DFT results

formula; symmetry; system; theory; remark; result; experimental value
LiNi2P2; I4/mmm; +4.5% biaxial strain in the (001) plane, other dimensions held; PBEsol+DMFT; -; "largest long-lived d-shell local moment in the paramagnetic state 0.073 μ_B; largest instantaneous d-electron local moment 1.003 μ_B; quasiparticle mass enhancement 1.262"; -
YPb2; Cmcm; +1.5% biaxial strain in the (100) plane, other dimensions held; LDA; -; electronic density of states near the Fermi level (within about 0.2 eV) 0.503 states/eV per atom; -
La3YSc2Se3S3; Cm; -; PET-OMAD-S (machine-learned potential); without LO-TO splitting; highest optical phonon frequency at Γ 293 cm⁻¹; -
ScIrRhGa; F-43m; on the lattice of ScIrCoGa; BEEF-vdW; -; "electronic density of states near the Fermi level (within about 0.2 eV) 0.152 states/eV per atom; mean magnitude of the group velocity on the Fermi surface 4.781 10⁵ m/s"; -
BaInAs; P3m1; -; r²SCAN; -; "density 5.474 g/cm^3; mean nearest-neighbour distance 2.990 Å; a-axis lattice constant 4.487 Å; unit-cell edge length c 5.690 Å; average of the 3 shortest interatomic distances from the As site 2.858 Å"; -
TaTiMo2Si4; Pm; -; PBEsol; -; electron-phonon resistivity at 300 K 65.1 micro-ohm cm; -
Nb3Ru6MnFe2; Immm; -; LDA; -; net magnetization 1.07 μB/atom; -
HfTiV4Mn6; I4/mmm; -; PBEsol+DMFT; -; "largest long-lived d-shell local moment in the paramagnetic state 0.647 μ_B; largest instantaneous d-electron local moment 2.147 μ_B; quasiparticle mass enhancement 1.617"; -
Sc4As3S; Cmmm; -; r²SCAN; -; lowest ω_opt(Γ) (< 0 if imaginary) 116.8 cm⁻¹; -
Hf2TiSe3Te3; P3m1; at 0.5 GPa; HSE06+D3(BJ); -; theoretical bandgap energy 0.00 eV; -
ordered Ga0.75Al0.25As; P-43m; on the lattice of Ga3AlP4; v2-sregTM; -; theoretical bandgap energy 1.36 eV; Ga0.75Al0.25As (alloy, F-43m): band gap = 1.81 eV (film, 300 K, direct, reflectivity)
PbHg2ZnS4; I-42m; -; PBEsol; -; lowest ω_opt(Γ) (< 0 if imaginary) 21.82 cm⁻¹; -
CaIrPd; Imma; -; vdW-DF-cx; -; electronic density of states near the Fermi level (within about 0.2 eV) 0.567 states/eV per atom; -
Sr2MgSb2; Cmc21; -; r²SCAN; -; volume 34.3 Å3/atom; -
ordered Mg2Zn0.5Hg1.5La; Amm2; -; PBEsol; -; volume 24.1 Å3/atom; -
HfZrZnIn; I4/mmm; at 5 GPa; r²SCAN; -; ΔV/V0 -4.188 %; -
RuAuSn4; P4/mmm; -; PET-OMat-S (machine-learned potential); -; E_form -0.14 eV atom⁻¹; -
Hf4BN; Cmmm; -; SevenNet-0 (machine-learned potential); without LO-TO splitting; highest optical phonon frequency at Γ 485 cm⁻¹; -
CsCaIrH6; F-43m; -; r²SCAN; -; "lowest ω_opt(Γ) (< 0 if imaginary) 31.86 cm⁻¹; ⟨ε∞⟩ 3.522; n_avg (long-wavelength limit, mean over directions) 1.877; birefringence Δn (ne − no) 0.000"; -
ordered MgLaLiSi1.5Ge0.5; C2; -; PET-MAD-S 1.6 (machine-learned potential); without LO-TO splitting; highest optical phonon frequency at Γ 396 cm⁻¹; -
Cu2Pb3Se2Te3; R3m; -; SevenNet-l3i5 (machine-learned potential); -; volume 26.9 Å3/atom; -
Sr2Cd3O5; Cmmm; -; PET-OMat-S (machine-learned potential); without LO-TO splitting; highest optical phonon frequency at Γ 548 cm⁻¹; -
ordered Ba3Mg0.5Zn0.5O4; R32; -; HSE06; without LO-TO splitting; highest optical phonon frequency at Γ 650 cm⁻¹; -
Tl2MgF4; I4/mmm; -; PBEsol; -; "directional harmonic mean hole mass ⟨1/mh*⟩⁻¹ 0.893 m_0; elastic stiffness coefficient c11 88.86 GPa; elastic stiffness coefficient c12 36.01 GPa; elastic stiffness coefficient c13 28.86 GPa; elastic stiffness coefficient c33 54.55 GPa"; -